r²SCAN-D4/SMD//B3LYP-D4 with no outer waters run on aqueous conversion of [Cu(NH3)(OH)(H2O)3]⁺ (square pyramidal, doublet) to [Cu(NH3)(OH)(H2O)2]⁺ (square planar, doublet), H₂O(l) used to balance the equation (remark: not checked against measurements) finished: standard Gibbs energy change at 25 °C = 2.9 kJ/mol
r²SCAN-D4/SMD//B3LYP-D4 with no outer waters run on aqueous conversion of [TiF(OH)4]⁻ (trigonal bipyramidal, singlet) to [TiOF(OH)2(H2O)]⁻ (trigonal bipyramidal, singlet), H₂O(l) used to balance the equation (remark: not checked against measurements) finished: standard Gibbs energy change at 25 °C = 13.4 kJ/mol
ωB97M-V/SMD//B3LYP-D4 with no outer waters run on aqueous conversion of [Ta(O2)2(OH)2(H2O)]⁻ (distorted pentagonal bipyramidal, singlet, ligand bound by 4 O) to [Ta(O2)2(OH)2]⁻ (trigonal prismatic, singlet, ligand bound by 4 O), balanced by liquid water; ligand, in any protonation state: peroxide (remark: not checked against measurements) finished: standard Gibbs energy change at 25 °C = 9.3 kJ/mol
ωB97M-V/SMD//B3LYP-D4 with no outer waters run on aqueous conversion of [Co(C2H4NO2)2(H2O)2] (octahedral, quartet, ligand bound by 2 amine N and 2 carboxyl O) to [Co(C2H4NO2)2(H2O)] (trigonal bipyramidal, quartet, ligand bound by 2 amine N and 2 carboxyl O), balanced by liquid water; ligand, in any protonation state: glycinate (remark: not checked against measurements) finished: standard Gibbs energy change at 25 °C = 7.9 kJ/mol
r²SCAN-D4/SMD//B3LYP-D4 with no outer waters run on aqueous conversion of [In(H2O)6]³⁺ (octahedral, singlet) to [In(H2O)8]³⁺ (square antiprismatic, singlet), H₂O(l) used to balance the equation (remark: not checked against measurements) finished: standard Gibbs energy change at 25 °C = 18.6 kJ/mol
LC-ωPBE-D3(BJ)/SMD//B3LYP-D4 with no outer waters run on aqueous conversion of [In(C4H4O6)(OH)(H2O)2] (distorted octahedral, singlet, ligand bound by 1 alcohol OH and 2 carboxyl O, protonated at alcohol O and coordinated alcohol O) to [In(C4H4O6)(OH)(H2O)4] (octahedral, singlet, ligand bound by 1 carboxyl O, protonated at alcohol O ×2), balanced by liquid water; ligand, in any protonation state: L-tartrate (remark: not checked against measurements) finished: standard Gibbs energy change at 25 °C = 14.4 kJ/mol
ωB97M-V/SMD//B3LYP-D4 with 12 explicit outer waters and a learned potential's vibrations run on aqueous conversion of [Cu(H2NSO3)(H2O)3] (tetrahedral, singlet, ligand bound by 1 amide N) to [Cu(H2NSO3)(H2O)2] (T-shaped, singlet, ligand bound by 1 amide N), balanced by liquid water; ligand, in any protonation state: sulfamate (remark: not checked against measurements; unsure by about 10 kJ/mol) finished: standard Gibbs energy change at 25 °C = 5.0 kJ/mol
LC-ωPBE-D3(BJ)/SMD//B3LYP-D4 with no outer waters run on aqueous conversion of [Bi(HO2)2(H2O2)(OH)] (distorted seesaw, singlet, ligand bound by 2 O and 1 OH, protonated at O ×3 and coordinated O) to [Bi(HO2)3(H2O)2] (square pyramidal, singlet, ligand bound by 3 O, protonated at O ×3), balanced by liquid water; ligand, in any protonation state: peroxide (remark: not checked against measurements) finished: standard Gibbs energy change at 25 °C = 22.7 kJ/mol
ωB97M-V/SMD//B3LYP-D4 with no outer waters run on the aqueous conversion of [Pb(OH)2(H2O)2] (distorted seesaw, singlet) to [Pb(OH)2] (bent, singlet), balanced by liquid water (remark: not checked against measurements) finished: standard Gibbs energy change at 25 °C = -6.0 kJ/mol
ωB97M-V/SMD//B3LYP-D4 with no outer waters run on the aqueous conversion of [Zn(C2H2N3)(H2O)5]⁺ (octahedral, singlet, ligand bound by 1 ring N) to [Zn(C2H3N3)(OH)(H2O)3]⁺ (trigonal bipyramidal, singlet, ligand bound by 1 ring N, protonated at ring N), balanced by liquid water; ligand, in any protonation state: 1,2,3-triazole (remark: not checked against measurements) finished: standard Gibbs energy change at 25 °C = 16.7 kJ/mol
r²SCAN-D4/SMD//B3LYP-D4 with no outer waters run on the aqueous conversion of [Co(HO2)(O2)(H2O)4] (octahedral, quintet, ligand bound by 2 O, protonated at O) to [Co(HO2)(O2)(H2O)3] (trigonal bipyramidal, quintet, ligand bound by 2 O, protonated at O), balanced by liquid water; ligand, in any protonation state: peroxide (remark: not checked against measurements; a ligand is largely a radical, so the oxidation state is only formal) finished: standard Gibbs energy change at 25 °C = 13.5 kJ/mol
r²SCAN-D4/SMD//B3LYP-D4 with no outer waters run on aqueous conversion of [Ge(C6H5O7)(OH)2(H2O)]⁻ (octahedral, singlet, ligand bound by 1 alcohol O and 2 carboxyl O, protonated at carboxyl O) to [Ge(C6H6O7)(OH)3]⁻ (trigonal bipyramidal, singlet, ligand bound by 1 alcohol O and 1 carboxyl O, protonated at carboxyl O ×2), balanced by liquid water; ligand, in any protonation state: citrate (remark: not checked against measurements) finished: standard Gibbs energy change at 25 °C = 7.9 kJ/mol
PBE0-D3(BJ)/SMD//B3LYP-D4 with no outer waters run on the aqueous conversion of [Ge(HO2)(OH)5]²⁻ (octahedral, singlet, ligand bound by 1 O, protonated at O) to [Ge(O2)(OH)4]²⁻ (trigonal bipyramidal, singlet, ligand bound by 1 O), balanced by liquid water; ligand, in any protonation state: peroxide (remark: not checked against measurements) finished: standard Gibbs energy change at 25 °C = 17.4 kJ/mol
ωB97M-V/SMD//B3LYP-D4 with no outer waters run on the aqueous conversion of [Ca(HO2)(OH)(H2O)5] (distorted pentagonal bipyramidal, singlet, ligand bound by 1 OH, protonated at coordinated O) to [Ca(HO2)(OH)(H2O)6] (square antiprismatic, singlet, ligand bound by 1 O, protonated at O), balanced by liquid water; ligand, in any protonation state: peroxide (remark: not checked against measurements) finished: standard Gibbs energy change at 25 °C = 18.8 kJ/mol
r²SCAN-D4/SMD//B3LYP-D4 with no outer waters run on aqueous conversion of [Cd(C6H5N3)(H2O)5]²⁺ (octahedral, singlet, ligand bound by 1 ring N, protonated at ring N) to [Cd(C6H5N3)(H2O)4]²⁺ (trigonal bipyramidal, singlet, ligand bound by 1 ring N, protonated at ring N), balanced by liquid water; ligand, in any protonation state: benzotriazole (remark: not checked against measurements) finished: standard Gibbs energy change at 25 °C = 14.4 kJ/mol
LC-ωPBE-D3(BJ)/SMD//B3LYP-D4 with no outer waters run on conversion of singlet octahedral [HfCl(OH)4(H2O)]⁻ to singlet trigonal bipyramidal [HfCl(OH)4]⁻ in aqueous solution, H₂O(l) used to balance the equation (remark: not checked against measurements) finished: standard Gibbs energy change at 25 °C = 5.7 kJ/mol